Calculated properties

## RuAl (ruthenium monoaluminide) (Pm-3m), Ir diffusion via vacancies, on Al's site, paired with a vacancy of Al
optB86b-vdW on r²SCAN geometries results
remark: not checked against measurements; the vacancy wasn't relaxed in its final electronic state; in the lowest pair an atom of Ru has filled the Al vacancy and left its own site empty
solute–vacancy binding energy (positive = attractive): 0.99 eV

## N vacancy near the interface of SiO2 on Si3N4 (model 2), 4.9 Å into the amorphous Si3N4 from interface 2, at a site bonded to 3 Si, Fermi level at the VBM of amorphous Si3N4, against N2 molecules
HSE results
remark: one site in one model; not checked against measurements
formation energy, charge state +1: 1.11 eV
formation energy, charge state -1: 5.87 eV